Calculated properties

With rev-vdW-DF2, we obtain for PH3 adsorbed on bare TiSi2(001), Strukturbericht type C54 (coverage 0.64 per nm², reacted: split into PH2 (on Si and Ti) and H (on Si and Ti), 1 P-H bond opened) (remark: not checked against measurements; the thin slab distorts; the surface is metastable, as it has a lower form; other products may be lower) a ΔE_ads, reactive, from the gas phase (exothermic < 0) of -1.38 eV.

Calculations on the reaction SiH2(g) + H* → SiH3* (insertion in a surface bond) at a surface C atom at a step's edge on hydrogen-terminated 4H-SiC (0001) with bilayer-height steps (2.62 nm² cell) with rev-vdW-DF2//r2SCAN+rVV10 (remark: not checked against measurements; a barrierless path may exist; a structure isn't fully relaxed) yield an ETS relative to separated reactants of 0.34 eV.

With rev-vdW-DF2, we obtain for AlFI on the Al/Co-terminated (110) surface of CoAl (remark: this method missed its lab check; a bond is so stretched that an adsorbate may be little more than its pieces; some starts fell apart, so it may be short-lived) a formation energy relative to Al(s), HF(g), HI(g) and H2(g) of -4.80 eV.

With HSE06 on r2SCAN geometries, we obtain for Si3Ge (P-4m2) with Bi on 2.08% of the Si sites (7.5×10²⁰ cm⁻³) (ordered alloy, periodic array of neutral dopants, site beside 2 Si and 2 Ge, at the undoped r2SCAN lattice, site symmetry mm2, no spin-orbit coupling) (remark: this method missed its lab check; another form is close in energy, and other methods may prefer it; the sampled k-points may miss some valleys) a Fermi energy measured from the top of the valence band of 1.214 eV, an optical effective mass of the conduction electrons of 0.432 m_0 and an unscreened Drude plasma energy of 1.55 eV.

Calculations on the gas-phase reaction SiH2(NCMe) → SiH2 + MeCN (NCMe: acetonitrile) with a collision-limit estimate on PBE0-D3(BJ) (remark: not checked against measurements) yield a log10 of an upper bound on the high-pressure rate constant in s⁻¹ at 200 °C of 4.7, a log10 of an upper bound on the high-pressure rate constant in s⁻¹ at 300 °C of 6.8 and a log10 of an upper bound on the high-pressure rate constant in s⁻¹ at 400 °C of 8.3.

Calculations on a Si atom (bonded to 2 O at 1.65 to 1.67 Å and 2 Si at 2.33 to 2.45 Å; 4.3 Å from the defect's centre; 0.4 Å into the amorphous SiO2 from the interface) at interstitial H (charge -1; 3.1 Å into the Si from the interface) in a stack of SiO2 on Si(001) (model 2) with r2SCAN ΔSCF on HSE06 geometries (remark: atoms' shifts narrowly missed their lab check; one small model of the interface; the frozen core made Si's shifts 12% too large in test molecules; includes this model's interface dipole) yield a binding-energy shift of the Si 2p photoemission line from its mean position in the defect-free Si interior of 1.58 eV.

With r2SCAN, we obtain for 3C-SiC (F-43m) with As on 1.56% of the Si sites (7.6×10²⁰ cm⁻³) (periodic array of neutral dopants, at the undoped r2SCAN lattice, no spin-orbit coupling) (remark: not checked against measurements) an EF − EC of 0.416 eV.

Calculations on interstitial H complexed with an O vacancy defect (H_i–Vac_O) in rutile SnO2 (charge +1, atom: Sn with 5 O at 2.03 to 2.06 Å and 1 H at 2.12 Å, 2.1 Å from the defect) with r2SCAN (remark: the H fills the vacancy) yield a ground-state Bader charge of Sn of 2.47 e and a Δq_Bader(Sn) relative to the pristine bulk of -0.11 e.

With rev-vdW-DF2, we obtain for an ordered monolayer of the silanetriol C4H12O3Si (O-H* + R-Si(OH)3 → O-Si(OH)2R* + H2O, R = butyl) on α-cristobalite SiO2(101) slab with a single-silanol surface coverage of 4.9 per nm² (4.9 molecules per nm², 2 per cell) (remark: this kind of calculation missed its lab check; the silanes aren't cross-linked) a height of the monolayer's topmost atom above that of the uncoated surface, excluding hydrogen atoms of 6.7 Å.

Calculations on wurtzite GaN with Lu on 8.33% of the cation sites (stress-free, one quasi-random Ga44Lu4N48 cell) with PBEsol (remark: not checked against measurements) yield a vL along c at constant D of 7.14 km s⁻¹.

Calculations on the coincidence interface of Ru(0001) with N-terminated wurtzite AlN(000-1) (matched at 4:3 surface cells, rotated by 30°, AlN strained by 0.5% and 0.5%) with r2SCAN+rVV10 (remark: not checked against measurements; an idealized interface) yield a work of separation for cohesive failure in the Ru, leaving its interfacial layer bonded to the other side of 6.14 J/m².

Calculations on the reaction CH2CH* + O* → C2H2* + OH* on Co(0001) with RPBE//rev-vdW-DF2 (remark: not checked against measurements) yield a ΔrE for separately adsorbed species of -0.39 eV.

Calculations on the aqueous cleavage of the Ge-H bond of Ge(GeH3)2(SiH3)-H (a cluster model of SiGe) by water (3 further explicit waters, in pure water, direct path with no adduct) with PBE0-D3(BJ)/SMD//B3LYP-D4 (remark: this method missed its lab check; the change with temperature is unreliable; ωB97M-V's barriers for Ge and SiGe are far above those from measured etch rates) yield a log₁₀(k_TST/s⁻¹) per bond (pure H₂O, 80 °C) of -16.2 and a log₁₀(k_TST/s⁻¹) per bond (pure H₂O, 160 °C) of -12.5.

Calculations on a single gas-phase pair of neutral Cu and Sb atoms (lowest electronic state found, classical scattering by the repulsive part of the potential, Sb striking Cu at rest, by laboratory energy) with scalar-relativistic r2SCAN (remark: not checked against measurements) yield a Sn at 292 eV of 572 eV Å², a Sn at 875 eV of 1110 eV Å², a Sn at 2916 eV of 2020 eV Å² and a Sn at 8748 eV of 3220 eV Å².

With r2SCAN ΔSCF on r2SCAN+rVV10 geometries, we obtain for a Mg atom (in C5H5Mg; bonded to 5 C, and to 3 O of the surface) of the adsorbed product of the step O-H* + MgCp2 → O-Mg(C5H5)* + CpH on hydroxylated α-Al2O3(0001) slab carrying 15.3 bridging OH groups per square nanometer of surface (coverage 0.73 per nm²) (remark: not checked against measurements; the product may have lower forms) a core-level Mg 2p3/2 binding-energy shift (relative to Mg bonded to 10 C in gaseous MgCp2) of -2.84 eV, an initial-state part of the Mg 2p3/2 shift (relative to Mg bonded to 10 C in gaseous MgCp2) of -2.27 eV and a final-state (screening) part of the Mg 2p3/2 shift (relative to Mg bonded to 10 C in gaseous MgCp2) of -0.57 eV.

Calculations on the cyclo-C(CH2CH3)CH2CH2CH2CH2 adsorption structure on Ru(0001) with rev-vdW-DF2 (remark: some starts fell apart, so it may be short-lived) yield a Bader charge on the adsorbate (net) of -0.18 e, a ΔΦ_ads at an area of 1.02 nm² per adsorbate of -1.12 eV and an ω_max of the adsorbate (harmonic) of 3021 cm^-1.

With LC-ωPBE-D3(BJ)/SMD//B3LYP-D4 with no outer waters, we obtain for the aqueous conversion of [Al(HP2O7)(OH)(H2O)3]⁻ (octahedral, singlet, ligand bound by 2 phosphoryl O, protonated at phosphoryl O) to [Al(H2P2O7)(OH)2(H2O)2]⁻ (octahedral, singlet, ligand bound by 2 phosphoryl O, protonated at phosphoryl O ×2) (balanced by liquid water; ligand, in any protonation state: pyrophosphate) (remark: not checked against measurements) a standard ΔG at 25 °C of 6.7 kJ mol⁻¹.

With PBEsol on HSE06 geometries, we obtain for interstitial As in diamond cubic Si (space group Fd-3m) (charge 0, spin 1/2, about Cs symmetry, nucleus: Si with 4 Si at 2.31 to 2.38 Å, 2.83 Å from the atom with the most spin, mean of 2 alike) a ∫(ρ↑ − ρ↓) dV over the atom's Voronoi cell of 0.031 electrons.

With r2SCAN+rVV10, we obtain for the reaction H* + H* → H2(g) (recombinative desorption) at two bonded surface atoms (Ge-H and Ge-H) on hydrogen-covered germanium (110) surface (1.36 nm² cell) a TS distance between the two H atoms that become bonded of 0.91 Å, a TS bond length of the shorter of the two Ge–H bonds that are cleaved of 1.95 Å, a transition-state interatomic distance of the Ge–H bond broken in the reaction, larger of two values of 1.96 Å and a lower bound on the TS imaginary frequency of 715 cm^-1.

Calculations on an O vacancy near the interface of amorphous Al2O3 on amorphous InGa3Zn2O8 (0.4 Å into the amorphous Al2O3 from interface 2, at a site bonded to 2 Al + 1 Ga + 1 In, Fermi level at the VBM of amorphous InGa3Zn2O8, against O2 molecules) with r2SCAN (remark: one site in one model; a nearby site is lower; a lower state of another sort isn't counted; not checked against measurements) yield an E_f (q = 0) of 5.71 eV.

Calculations on a single H atom on freestanding graphene with a pore formed by removing one C₆ ring and replacing the 6 edge atoms with N (where it lands) with r2SCAN+rVV10 (remark: the spin state depends on the k-mesh) yield a total magnetic moment μ_tot (spin contribution) of 0.90 Bohr magnetons.

With r2SCAN, we obtain for V_O near the a-SiO2/a-InGaZnO4 interface (4.3 Å into the amorphous InGaZnO4 from interface 2, at a site bonded to 4 Zn, Fermi level at the VBM of amorphous InGaZnO4, against O2 molecules) (remark: one site in one model; a nearby site is lower; a lower state of another sort isn't counted; not converged with the cell's size; a lower structure may be missing; not checked against measurements) an E_f (q = +2) of 0.36 eV.

With HSE06 on r2SCAN+rVV10 geometries, we obtain for co-substituted orthorhombic HfO2 (space group Pbcn, No. 60) with cation-site occupancies of 3.12% La and 3.12% Al and 1.56% of the O sublattice unoccupied to balance the charge (stress-free, one quasi-random Hf30LaAlO63 cell) (remark: not checked against measurements) a HOMO offset relative to the polar orthorhombic Pca2_1 phase, with levels aligned at the anions of -0.20 eV and a CBM position referenced to the CBM of the polar Pca21 phase, using anion alignment of -0.41 eV.

Calculations on the gas-phase oxidative addition Ir(EtCp)(CO) + H2 → IrH2(EtCp)(CO) with PW6B95-D3(BJ)//ωB97X-D3(BJ) (remark: the same calculation in ωB97M-V missed its lab check on activation energies; strong spin-orbit coupling is left out) yield an enthalpy barrier at 298 K with respect to the free reactants on the triplet potential energy surface of 54.3 kJ mol⁻¹.